Simulation summary

| Crystal | System | Functional | Remark | Result |
|---|---|---|---|---|
| a-Ti33.33O66.67 | holes trapped by the film itself, average over sites | HSE06 | this method failed its lab check; a learned potential made the glass | transition level above valence band (+2/+1) 2.17 eV; transition level below conduction band (+2/+1) 2.07 eV; transition level above valence band (+1/0) 1.12 eV; transition level below conduction band (+1/0) 3.12 eV; transition level above valence band (+2/0) 1.64 eV; transition level below conduction band (+2/0) 2.60 eV |
| amorphous InGaZnO4 | Na on Zn's site, mean over sites | HSE06 | this method failed its lab check; a learned potential made the glass | transition level above valence band (0/-1) 0.84 eV; transition level below conduction band (0/-1) 1.85 eV |
| amorphous Al2SiO5 | Ga on Al's site, mean over sites | r2SCAN | the same calculation in HSE06 failed its lab check; a learned potential made the glass | transition level above valence band (+1/0) -0.16 eV; transition level above valence band (0/-1) 4.19 eV; transition level above valence band (-1/-2) 3.42 eV; transition level above valence band (0/-2) 3.80 eV |
| a-Zr33.33O66.67 | niobium dopant on a zirconium site, average over sites | HSE06 | this method failed its lab check; a learned potential made the glass | transition level above valence band (+1/0) 3.74 eV; transition level below conduction band (+1/0) 1.47 eV; transition level above valence band (0/-1) 4.46 eV; transition level below conduction band (0/-1) 0.75 eV |